LiScO2 [I-42d] by r2SCAN+D3(BJ) → mean atomic volume 12.1 A^3/atom
P2ScY [R-3m, #166] by HSE06 (remark: doubtful: it includes the strain energy of another functional's geometry) → E_form -1.76 eV atom⁻¹
sodium nitrite [C2, #5] by PBEsol → E_form -0.93 eV atom⁻¹ [observed: NaNO2 (rhombic, Imm2): formation enthalpy = -359 kJ/mol (298 K)]
Al4CaZn3 [P4/mmm, #123] by r2SCAN → phonon-limited basal-plane resistivity at 300 K 8.142 micro-ohm cm, c-axis electron-phonon resistivity at 300 K 22.50 micro-ohm cm, λ_ep 0.307, electron mean free path (EMFP) at 300 K 15.56 nm
BaSrLaRuO6 [R3] by PBE0 (remark: not the ground state) → G_Hill 46.51 GPa, Young's modulus (Voigt–Reuss–Hill average) 124.7 GPa, highest zone-center phonon frequency of the computed cell 752.0 cm-1, maximum spin magnetic moment on a single atom 1.896 μB, Ba2LaRuO6–Sr2LaRuO6 mixing energy (R-3 endmembers as reference) 8.233 meV atom⁻¹, Hill-averaged Poisson ratio 0.341
Te4Zr3 [R-3m, #166] by rVV10 → K_0 40 GPa
zinc-blende BeS [F-43m], +0.75% biaxial strain in the (110) plane by DSH → calculated energy band gap 4.60 eV [observed: unstrained BeS (F-43m): band gap = 5.5 eV]
HgMg4S2Se3 [R3m, #160] by PET-OMAD-S (machine-learned potential) → mean atomic volume 25.2 A^3/atom
GeN2Sr [I-42d, #122] by revM06 → mean atomic volume 14.3 A^3/atom
CsKBe2Br6 [Cm], +1.5% biaxial strain in the (100) plane by r2SCAN → maximum first-shell Br–neighbour separation r_max 2.305 Å, strain perpendicular to the (100) plane -0.779 %
Cr3IrN [Pm-3m] by r2SCAN+rVV10 (remark: doubtful: the cells may be in different spin or electronic states, so their differences needn't come from the stated change) → mean atomic volume 10.8 A^3/atom
Cd4HgSe5 [R3m, #160] by r2SCAN+D4 → effective mass of electrons 0.05 m_e
AsN3NbTa3 [Cm, #8] by PET-OMAD-S (machine-learned potential) → G_Hill 149.8 GPa, Young's modulus (Voigt–Reuss–Hill average) 378.7 GPa, Hill-averaged Poisson ratio 0.264, longitudinal sound speed in the polycrystalline material 6.059 km/s, polycrystalline shear wave velocity 3.432 km/s, θ_D from the mean sound velocity 492.4 K
KRb3Cl4F4 [Amm2] by HSE06 → E_form -1.85 eV atom⁻¹
Ge3Pb2Sn3 [R3m, #160] by r2SCAN → mean atomic volume 32.0 A^3/atom
Ag2Cl6S [C2/m, #12] by r2SCAN (remark: doubtful) → direction-averaged hole mass m_h (harmonic mean) 2.163 m_e